[HSE06 on r²SCAN+rVV10 geometries] holmium-doped Hf0.5Zr0.5O2, antipolar orthorhombic phase (Pbca), 18.8% of cation sites doped, 4.69% of oxygen sites vacant as compensation, no applied stress, one SQS realization with cell contents Hf13Zr13Ho6O61 (remark: not checked against measurements; the polar phase is strongly distorted; a more distorted form of the stress-free polar phase is lower; the antipolar phase is strongly distorted; a more distorted form of the stress-free antipolar phase is lower; 4f levels left out): highest filled level relative to the polar Pca21 phase's (aligned at the anions) = 0.10 eV, lowest empty level relative to the polar Pca21 phase's (aligned at the anions) = 0.17 eV
[HSE06 on r²SCAN+rVV10 geometries] Ba,Mo co-doped antipolar orthorhombic Pbca HfO2 with 6.25% Ba and 6.25% Mo on the cation sites, no applied stress, one SQS realization with cell contents Hf28Ba2Mo2O64 (remark: not checked against measurements): highest filled level relative to the polar Pca21 phase's (aligned at the anions) = 0.24 eV, lowest empty level relative to the polar Pca21 phase's (aligned at the anions) = -0.16 eV
[HSE06 on r²SCAN+rVV10 geometries] La,Ce-codoped m-Hf0.5Zr0.5O2 (P21/c), 6.25% La and 3.12% Ce per cation site, compensating V_O on 1.56% of O sites, no applied stress, one SQS realization with cell contents Zr15Hf14La2CeO63 (remark: not checked against measurements): highest filled level relative to the polar Pca21 phase's (aligned at the anions) = -0.01 eV, lowest empty level relative to the polar Pca21 phase's (aligned at the anions) = -0.35 eV
[HSE06 on r²SCAN+rVV10 geometries] m-phase ZrO2 (P21/c) containing yttrium at 6.25% and molybdenum at 3.12% of all cations, no applied stress, one SQS realization with cell contents Zr29Y2MoO64 (remark: not checked against measurements): highest filled level relative to the polar Pca21 phase's (aligned at the anions) = -0.01 eV, lowest empty level relative to the polar Pca21 phase's (aligned at the anions) = -0.08 eV
[HSE06 on r²SCAN+rVV10 geometries] monoclinic (P21/c) Hf0.5Zr0.5O2 with Sr on 6.25% of the cation sites and Nb on 12.5% of the cation sites, stress-free, one quasi-random Hf13Zr13Nb4Sr2O64 cell (remark: not checked against measurements): highest filled level relative to the polar Pca21 phase's (aligned at the anions) = -0.01 eV, lowest empty level relative to the polar Pca21 phase's (aligned at the anions) = -0.04 eV
[HSE06 on r²SCAN+rVV10 geometries] HfO2, antipolar o-phase (Pbca), Sr on 3.12% of cation sites, 1.56% of O sites vacant for charge compensation and another 1.56% of O sites vacant without compensation, no applied stress, one SQS realization with cell contents Hf31SrO62 (remark: not checked against measurements): highest filled level relative to the polar Pca21 phase's (aligned at the anions) = 0.60 eV, lowest empty level relative to the polar Pca21 phase's (aligned at the anions) = 0.56 eV
[HSE06 on r²SCAN+rVV10 geometries] m-phase HfO2 (P21/c) containing yttrium at 3.12% and phosphorus at 3.12% of all cations, no applied stress, one SQS realization with cell contents Hf30YPO64 (remark: not checked against measurements): highest filled level relative to the polar Pca21 phase's (aligned at the anions) = 0.02 eV, lowest empty level relative to the polar Pca21 phase's (aligned at the anions) = -0.07 eV
[HSE06 on r²SCAN+rVV10 geometries] non-polar orthorhombic (Pbcn) HfO2 with N on 1.56% of the anion sites and H on 1.56% of the anion sites, Hf32O62NH supercell, cell shape and volume relaxed to zero stress (remark: not checked against measurements): highest filled level relative to the polar Pca21 phase's (aligned at the anions) = 0.14 eV, lowest empty level relative to the polar Pca21 phase's (aligned at the anions) = 0.15 eV
[HSE06 on r²SCAN+rVV10 geometries] non-polar orthorhombic (Pbcn) Hf0.5Zr0.5O2 with S on 1.56% of the anion sites, stress-free, one quasi-random Hf16Zr16O63S cell (remark: not checked against measurements): highest filled level relative to the polar Pca21 phase's (aligned at the anions) = -0.37 eV, lowest empty level relative to the polar Pca21 phase's (aligned at the anions) = 0.13 eV
[HSE06 on r²SCAN+rVV10 geometries] monoclinic (P21/c) Hf0.5Zr0.5O2 with Sr on 3.12% of the cation sites, compensating vacancies on 1.56% of the O sites and uncompensated vacancies on 1.56% of the O sites, stress-free, one quasi-random Zr16Hf15SrO62 cell (remark: not checked against measurements): highest filled level relative to the polar Pca21 phase's (aligned at the anions) = 0.33 eV, lowest empty level relative to the polar Pca21 phase's (aligned at the anions) = -0.06 eV
[HSE06 on r²SCAN+rVV10 geometries] holmium-doped Hf0.5Zr0.5O2, antipolar orthorhombic phase (Pbca), 12.5% of cation sites doped, 3.12% of oxygen sites vacant as compensation, no applied stress, one SQS realization with cell contents Hf14Zr14Ho4O62 (remark: not checked against measurements; 4f levels left out): highest filled level relative to the polar Pca21 phase's (aligned at the anions) = -0.07 eV, lowest empty level relative to the polar Pca21 phase's (aligned at the anions) = -0.07 eV